DFT results

We ran r2SCAN+U on lithium manganese oxide (Li6Mn7O16) (C2/m, no. 12) and found that its volume is 10.0 Å³ per atom.

We ran r2SCAN+U on cadmium nickel oxide (Cd5Ni2O8) (Immm, no. 71) and found that its theoretical least direct gap is 0.94 eV.

We ran GGA-PBE on europium rhenium boride (EuRe2B6) (Cmmm, no. 65) and found that its net moment is 0.00 μB per atom.

We ran the free ion's multiplets on Eu2ZnO2Cl4 (P-4m2) and found that its free f ion's effective moment at 300 K is 3.1 μB.

When MnBr2 (manganese(II) bromide) (R-3m, no. 166) is calculated with r2SCAN+rVV10, the volume is 26.5 Å³ per atom.

We ran HSE on Hf2N2Te (Fmm2) and found that its theoretical least direct gap is 1.99 eV.

When Y2Ir5B4 (Fmmm) is calculated with r²SCAN, the energy of formation is -0.83 eV per atom.

When copper palladium chloride (Cu2PdCl4) (P2_1/c, no. 14) is calculated with r2SCAN+rVV10, the net moment is 0.00 μB per atom.